Formula, Symmetry, Functional, Crystallographic density D_x [g/cm3], Formation energy with respect to competing phases [meV atom⁻¹], Atomisation energy per atom [eV per atom]
trigonal CaAlGeCl₇, P3, r2SCAN+rVV10, 2.08, 45, 3.75